DFT results

When zinc blende Ga0.75Sc0.25N doped with 16.7% Gd on the cation sites (fully relaxed Ga28Sc12Gd8N48 supercell, one special quasi-random structure) is calculated with r2SCAN+rVV10, the volume per cation is 26.23 Å3.
We ran r2SCAN+rVV10 on Ca- and Nb-codoped o-Hf0.5Zr0.5O2 (Pca2₁), Ca at 6.25% and Nb at 12.5% of the cation sublattice (zero stress, single Hf13Zr13Nb4Ca2O64 SQS, lowest-energy unconstrained switching path found, 32 f.u. reversed) and found that its volume per cation site at the transition state is 33.59 Å3 and its calculated Eg (at the transition state) is 3.5 eV.
We ran r2SCAN+rVV10 on Sc-substituted polar orthorhombic HfO2 with Sc on 6.25% of cation sites and 1.56% of the O sites vacant to compensate it ((001) film, -3% biaxial strain, Hf30Sc2O63 SQS cell, homogeneous polarization switching via the tetragonal phase) and found that its volume per cation site at the transition state is 31.71 Å3 and its calculated Eg (at the transition state) is 4.5 eV.
When polar orthorhombic (Pca21) ZrO2 with Cd on 3.12% of the cation sites and compensating vacancies on 1.56% of the O sites (stress-free, one quasi-random Zr31CdO63 cell, uniform polarization reversal with the polar and spacer layers swapping roles) is calculated with r2SCAN+rVV10, the volume per cation site at the transition state is 34.12 Å3 and the calculated Eg (at the transition state) is 3.9 eV.
We ran r2SCAN+rVV10 on wurtzite ZnO containing 8.33 at.% cadmium relative to total cations (zero stress, single Zn44Cd4O48 SQS, lowest-energy unconstrained switching path found, 48 f.u. reversed) and found that its volume per cation site at the transition state is 24.54 Å3, its c/a ratio at the saddle point is 1.600 and its calculated Eg (at the transition state) is 1.0 eV.
We ran r2SCAN+rVV10 on non-polar orthorhombic (Pbcn) Hf0.5Zr0.5O2 with Ti on 6.25% of the cation sites (clamped to the polar phase's (111) plane at +3% biaxial strain, in its own lowest orientation, one quasi-random Hf15Zr15Ti2O64 cell) and found that its volume per cation is 36.08 Å3 and its average in-plane stress (positive = tensile, negative = compressive) is 3.6 GPa.
We ran r2SCAN+rVV10 on polar orthorhombic (Pca21) ZrO2 with Ce on 18.8% of the cation sites (stress-free, one quasi-random Zr26Ce6O64 cell, uniform polarization reversal with the polar and spacer layers swapping roles) and found that its volume per cation site at the transition state is 35.29 Å3 and its calculated Eg (at the transition state) is 2.5 eV.
When polar orthorhombic (Pca21) Hf0.5Zr0.5O2 with V on 12.5% of the cation sites and N on 6.25% of the anion sites (stress-free, one quasi-random Hf14Zr14V4O60N4 cell, lowest unconstrained path found for polarization reversal in 32 formula units) is calculated with r2SCAN+rVV10, the volume per cation site at the transition state is 33.72 Å3 and the calculated Eg (at the transition state) is 2.2 eV.